Calculations on La2Pd2Sn in Immm with r²SCAN yield an elastic constant (C44) of 15.8 GPa, an elastic constant (C55) of 29.5 GPa and an elastic constant (C66) of 36.7 GPa.

With r²SCAN, we obtain for LaPd3Zn2 in P6/mmm an elastic constant (C11) of 190 GPa, an elastic constant (C12) of 77.4 GPa, an elastic constant (C13) of 86.8 GPa, an elastic constant (C33) of 215 GPa and an elastic constant (C44) of 44.0 GPa.

Calculations on Y3Ga2Ge2 in C2/m with r²SCAN yield an elastic constant (C11) of 171 GPa, an elastic constant (C12) of 45.9 GPa, an elastic constant (C13) of 29.8 GPa, an elastic constant (C22) of 147 GPa, an elastic constant (C23) of 56.5 GPa and an elastic constant (C33) of 157 GPa.

Calculations on VRuAg2 in P4/nmm with r²SCAN yield an elastic constant (C11) of 253 GPa, an elastic constant (C12) of 85.4 GPa, an elastic constant (C13) of 115 GPa, an elastic constant (C33) of 162 GPa, an elastic constant (C44) of 63.6 GPa and an elastic constant (C66) of 61.1 GPa.

Calculations on Sr4Ti3NbO12 in Im-3m with r2SCAN+U yield an elastic constant (C11) of 355 GPa, an elastic constant (C12) of 103 GPa and an elastic constant (C44) of 107 GPa.

With r2SCAN+rVV10, we obtain for Zr2Te3 in P21/m an elastic constant (C11) of 75.9 GPa, an elastic constant (C12) of 23.1 GPa, an elastic constant (C13) of 37.1 GPa, an elastic constant (C22) of 85.0 GPa, an elastic constant (C23) of 33.8 GPa and an elastic constant (C33) of 91.0 GPa.

Calculations on Eu5Ru2O12 in C2/m with r²SCAN yield an elastic constant (C11) of 265 GPa, an elastic constant (C12) of 84.7 GPa, an elastic constant (C13) of 110 GPa, an elastic constant (C22) of 240 GPa, an elastic constant (C23) of 99.6 GPa and an elastic constant (C33) of 218 GPa.

With r2SCAN+U, we obtain for ZnMnCr2O6 in R3 an elastic constant (C11) of 370 GPa, an elastic constant (C12) of 165 GPa, an elastic constant (C13) of 146 GPa, an elastic constant (C33) of 327 GPa, an elastic constant (C44) of 104 GPa and an elastic constant (C14) of 3.7 GPa.

Calculations on SrPt2Cu3 in P6/mmm with r²SCAN yield an elastic constant (C11) of 165 GPa, an elastic constant (C12) of 83.6 GPa, an elastic constant (C13) of 96.1 GPa, an elastic constant (C33) of 254 GPa and an elastic constant (C44) of 57.9 GPa.

With r²SCAN, we obtain for CrNi6Sb in P4/mmm an elastic constant (C11) of 282 GPa, an elastic constant (C12) of 144 GPa, an elastic constant (C13) of 157 GPa, an elastic constant (C33) of 263 GPa, an elastic constant (C44) of 111 GPa and an elastic constant (C66) of 109 GPa.

With r²SCAN, we obtain for BiMgMnO6 in P-1 an elastic constant (C11) of 273 GPa, an elastic constant (C12) of 124 GPa, an elastic constant (C13) of 78.8 GPa, an elastic constant (C22) of 264 GPa, an elastic constant (C23) of 86.1 GPa and an elastic constant (C33) of 140 GPa.

With r²SCAN, we obtain for BaRhZnGa2 in P4/mmm an elastic constant (C11) of 190 GPa, an elastic constant (C12) of 22.9 GPa, an elastic constant (C13) of 17.4 GPa, an elastic constant (C33) of 173 GPa, an elastic constant (C44) of 23.4 GPa and an elastic constant (C66) of 24.5 GPa.

With r²SCAN, we obtain for Ba2CuO4 in I4/mmm an elastic constant (C11) of 177 GPa, an elastic constant (C12) of 70.6 GPa, an elastic constant (C13) of 57.5 GPa, an elastic constant (C33) of 168 GPa, an elastic constant (C44) of 35.0 GPa and an elastic constant (C66) of 62.8 GPa.

With r²SCAN, we obtain for BaAl(BO3)F2 in P63/m an elastic constant (C11) of 166 GPa, an elastic constant (C12) of 77.7 GPa, an elastic constant (C13) of 40.9 GPa, an elastic constant (C33) of 98.2 GPa and an elastic constant (C44) of 44.1 GPa.

With r2SCAN+rVV10, we obtain for Ba2Ir2GeSi in P4mm an elastic constant (C11) of 131 GPa, an elastic constant (C12) of 36.0 GPa, an elastic constant (C13) of 14.6 GPa, an elastic constant (C33) of 27.5 GPa, an elastic constant (C44) of 9.3 GPa and an elastic constant (C66) of 67.7 GPa.

Calculations on TiNiRhSn in F-43m with r²SCAN yield an elastic constant (C11) of 179 GPa, an elastic constant (C12) of 178 GPa and an elastic constant (C44) of 56.3 GPa.

Calculations on AgWO4 in P2/c with r²SCAN (remark: elastically unstable) yield an elastic constant (C44) of 25.7 GPa, an elastic constant (C55) of 75.7 GPa, an elastic constant (C66) of -52.7 GPa, an elastic constant (C15) of 25.5 GPa, an elastic constant (C25) of -3.0 GPa and an elastic constant (C35) of 51.0 GPa.

Calculations on ScMgPtZn in F-43m with r²SCAN yield an elastic constant (C11) of 137 GPa, an elastic constant (C12) of 91.0 GPa and an elastic constant (C44) of 69.0 GPa.

With r²SCAN, we obtain for Sc4HfZn5 in P4/mmm an elastic constant (C11) of 123 GPa, an elastic constant (C12) of 74.0 GPa, an elastic constant (C13) of 71.4 GPa, an elastic constant (C33) of 126 GPa, an elastic constant (C44) of 78.7 GPa and an elastic constant (C66) of 77.5 GPa.

With r²SCAN, we obtain for Sr3Mg2Al9 in Immm an elastic constant (C44) of 36.5 GPa, an elastic constant (C55) of 35.8 GPa and an elastic constant (C66) of 51.1 GPa.

Calculations on Cs2GeF6 in Fm-3m with r²SCAN yield an elastic constant (C11) of 27.5 GPa, an elastic constant (C12) of 14.2 GPa and an elastic constant (C44) of 7.1 GPa.

Calculations on CrVO3 in R3c with r2SCAN+U yield an elastic constant (C11) of 364 GPa, an elastic constant (C12) of 147 GPa, an elastic constant (C13) of 170 GPa, an elastic constant (C33) of 355 GPa, an elastic constant (C44) of 111 GPa and an elastic constant (C14) of -7.4 GPa.

With r²SCAN, we obtain for LaPt2Sn2 in P21/m an elastic constant (C46) of -13.9 GPa.

Calculations on MoNi2Si2 in P4/mbm with r²SCAN yield an elastic constant (C11) of 429 GPa, an elastic constant (C12) of 139 GPa, an elastic constant (C13) of 141 GPa, an elastic constant (C33) of 395 GPa, an elastic constant (C44) of 103 GPa and an elastic constant (C66) of 133 GPa.

With r2SCAN+rVV10, we obtain for SiAsSe in Pnna an elastic constant (C44) of 9.0 GPa, an elastic constant (C55) of 12.2 GPa and an elastic constant (C66) of 58.1 GPa.

With r²SCAN, we obtain for Ba4Sr5Ir in I4/mmm an elastic constant (C11) of 22.0 GPa, an elastic constant (C12) of 2.0 GPa, an elastic constant (C13) of 7.6 GPa, an elastic constant (C33) of 22.3 GPa, an elastic constant (C44) of 8.6 GPa and an elastic constant (C66) of 3.9 GPa.

With r²SCAN, we obtain for Cu3(PO4)2·H2O in C2/c an elastic constant (C44) of 41.0 GPa, an elastic constant (C55) of 25.2 GPa, an elastic constant (C66) of 50.4 GPa, an elastic constant (C15) of -6.5 GPa, an elastic constant (C25) of -13.9 GPa and an elastic constant (C35) of -11.3 GPa.

Calculations on Ba3BiAs in P21/c with r2SCAN+rVV10 yield an elastic constant (C11) of 60.1 GPa, an elastic constant (C12) of 17.5 GPa, an elastic constant (C13) of 15.6 GPa, an elastic constant (C22) of 48.3 GPa, an elastic constant (C23) of 22.2 GPa and an elastic constant (C33) of 32.6 GPa.

Calculations on LiNdGeO4 in Pbcn with r²SCAN yield an elastic constant (C11) of 259 GPa, an elastic constant (C12) of 100 GPa, an elastic constant (C13) of 87.6 GPa, an elastic constant (C22) of 196 GPa, an elastic constant (C23) of 89.1 GPa and an elastic constant (C33) of 231 GPa.

With r²SCAN, we obtain for K4MgW3O12 in P-1 an elastic constant (C11) of 40.9 GPa, an elastic constant (C12) of 16.0 GPa, an elastic constant (C13) of 17.7 GPa, an elastic constant (C22) of 54.4 GPa, an elastic constant (C23) of 25.8 GPa and an elastic constant (C33) of 53.9 GPa.

Calculations on RbBi2Br7 in P-1 with r2SCAN+rVV10 yield an elastic constant (C24) of 0.7 GPa, an elastic constant (C25) of -0.8 GPa, an elastic constant (C26) of -1.2 GPa, an elastic constant (C34) of 0.7 GPa, an elastic constant (C35) of -0.2 GPa and an elastic constant (C36) of -0.8 GPa.

With r²SCAN, we obtain for Rh4Pt4In in I4/mmm an elastic constant (C11) of 375 GPa, an elastic constant (C12) of 158 GPa, an elastic constant (C13) of 191 GPa, an elastic constant (C33) of 325 GPa, an elastic constant (C44) of 126 GPa and an elastic constant (C66) of 74.3 GPa.